Simulation summary

Within rev-vdW-DF2//r2SCAN+rVV10, the reaction Hf(NMe2)4 → C8H23HfN4* + H* (by C-H scission; Hf(NMe2)4 = tetrakis(dimethylamido)hafnium) at a full inhibitor layer of diethyl disulfide (bound by Et2S2 → 2 C2H5S*; 2.7 per nm²), less one molecule per cell, on clean (110) facet of W (1.48 nm² periodic slab model) (remark: not checked against measurements; an unconfirmed saddle) is found to have a transition-state energy (relative to the separated reactants) of -0.08 eV, an activation barrier (from the adsorbed state) of 0.70 eV and a shift of the transition-state energy by the inhibitor (inhibited less uninhibited surface, each at its best site) of 2.96 eV. Within transition-state theory on optB88-vdW//r2SCAN+rVV10, the reaction N-H* + Co(iPr-amd)2 → N-Co(iPr-amd)* + HiPr-amd (Co(iPr-amd)2 = bis(N,N'-diisopropylacetamidinato)cobalt) on amorphous Si3N4 with 4.3 NH2 and 4.3 NH per 100 Å² of surface (2.33 nm² supercell, gas pressure 10 Pa) (remark: not checked against measurements; its edge-sharing tetrahedra may be unusually reactive; one patch of a glass that a learned potential made; the slab has a lower form) is found to have a Arrhenius activation energy of desorption of the gaseous product (250 °C) of 1.15 eV and a log10 of the rate constant of desorption of the gaseous product in s⁻¹ (250 °C) of 8.2. Within r2SCAN+rVV10, the reaction O-[C5H10F3Si]* + MoO2Cl2 → O-MoOCl2(O[C5H10F3Si])* at a full inhibitor layer of (dimethylamino)dimethyl(3,3,3-trifluoropropyl)silane (bound by SiMe2(C2H4CF3)(NMe2) + H* → SiC5H10F3* + C2H7N; 2.1 per nm²) on amorphous SiO2 with 4.1 OH per nm² (1.45 nm² cell) (remark: an unconfirmed saddle; one patch of a glass that a learned potential made; the slab has a lower form) is found to have a reacting Si-O distance at the transition state (shorter of two) of 1.90 Å, a reacting Si-O distance at the transition state (longer of two) of 2.03 Å and a reacting Mo-O distance at the transition state of 2.39 Å. Within transition-state theory on optB88-vdW//r2SCAN+rVV10, bis(N,N'-diisopropylacetamidinato)cobalt adsorbed on clean (0001) facet of Ru (1.57 nm² supercell, gas pressure 10 Pa) (remark: not checked against measurements; the adsorbed molecule has a nearly broken bond) is found to have a log10 of the equilibrium fractional coverage by the intact molecule, ignoring reactions (250 °C) of 0.0.